Calculated properties

Pca2₁ Hf0.5Zr0.5O2 with 12.5% Er on cation sites, compensated by vacancies on 3.12% of O sites, zero stress, one Hf14Zr14Er4O62 special quasirandom structure (SQS) by r2SCAN+rVV10 → mean Bader charge of Er 2.21 e, mean Bader charge of Hf 2.72 e, mean Bader charge of Zr 2.68 e, mean Bader charge of O -1.36 e
erbium-doped tetragonal HfO2 (space group P42/nmc) with Er on 6.25% of its cation sites and compensating vacancies on 1.56% of its O sites, epitaxially strained to the (001) plane of the polar phase at 0% biaxial strain, in its own lowest-energy orientation, single Hf30Er2O63 SQS by r2SCAN+rVV10 (remark: the tetragonal cell is distorted, and is tetragonal only on average) → mean Bader charge of Er 2.23 e, mean Bader charge of Hf 2.73 e, mean Bader charge of O -1.37 e